Simulation summary

Calculations on tetragonal sodium cobalt arsenide (NaCoAs) [P4/nmm] with r2SCAN (remark: the magnetic order is undecided) yield a largest atomic moment of 1.16 μB, a magnetisation of 0.00 T, a size of the spin polarisation at Fermi level of 0.0 % and a lead of parallel spins over the best other order of -1.2 meV per magnetic atom.

With PBEsol, at 300 K with vibrations, we obtain for tetragonal barium copper phosphide (BaCu6P2) [P4/mmm] a volume at 300 K with vibrations by PBEsol of 15.76 Å³ per atom.

With r²SCAN with the coupling to phonons, we obtain for orthorhombic calcium palladium silicide (CaPdSi3) [Cmm2] a Sommerfeld coefficient γ in r2SCAN of 4.87 mJ/(mol K²).

With r²SCAN+rVV10, we obtain for monoclinic CsBrCl4 [P2_1/c] an energy of formation of -0.91 eV/atom.

Calculations on monoclinic FePSe [P2_1/c] with r2SCAN yield a volume of 14.4 Å³/atom.

With r2SCAN, we obtain for Th3Cd2C [Cmmm] a density of 10.11 g/cm³, an energy above competing phases of 13 meV/atom, a cohesive energy of 4.88 eV/atom and a states at Fermi level of 0.63 per eV per atom.

Calculations on tetragonal BaI2F [P4/nmm] with r2SCAN yield a width of the clear window above the lowest plasmon of 2.84 eV, a width of the hyperbolic range of photon energy of 2.27 eV, a chroma C* of 56, a lightness L* of 79, a redness a* of -11 and a yellowness b* of 55.

Calculations on tetragonal PbTlSeCl [P4/nmm] with r²SCAN+rVV10 yield a density of 7.20 g/cm³ and a cohesive energy of 3.28 eV/atom.

Calculations on tetragonal cesium lithium calcium sulfide (CsLiCaS2) [I-4m2] with r2SCAN yield an energy of formation of -1.72 eV/atom.

Calculations on orthorhombic potassium thallium tungsten oxide (KTlWO4) [Pnma] with r²SCAN+rVV10 yield a density of 6.36 g/cm³, an energy above competing phases of -5 meV/atom and a cohesive energy of 5.37 eV/atom.

Experiment gives LiF (Fm-3m) a band gap of 13.6 eV (direct, at zone centre). Calculations on tetragonal lithium fluoride (LiF) [P4_2/mnm] (compare: structure) with RPBE yield a band gap in RPBE of 7.50 eV.

With PBEsol, we obtain for tetragonal zirconium beryllium phosphide (ZrBeP) [P4/nmm] (wavelength: 633, thickness: 10) a mean absorption of a small sphere in water from 700 to 1350 nm of 5.4 μm² per μm³ and a mean ε2 of the transitions between bands from 800 to 2500 nm of 26.6.

With r²SCAN, for the best-conducting or the mean polarisation, we obtain for orthorhombic intermetallic NbPt2 [Immm] (wavelength: 633, thickness: 10) an energy of the lowest plasmon for the best-conducting or the mean polarisation of 12.64 eV.

Calculations on VOBr2 [Immm] with r²SCAN+rVV10 yield a net moment of 0.00 μB/atom.

Calculations on K3Be4P5O18 [C2] with a learned potential, on a structure that the potential relaxed and DFT didn't yield a volume by a learned potential, on a structure that it relaxed and DFT didn't of 13.25 Å³ per atom, a formation energy by a learned potential, on a structure that it relaxed and DFT didn't of -2.769 eV per atom and an energy above rivals by a learned potential, on a structure that it relaxed and DFT didn't of 26 meV per atom.

With PBE0, we obtain for hexagonal GaAsO3 [P6_3mc] a band gap by PBE0 of 5.76 eV.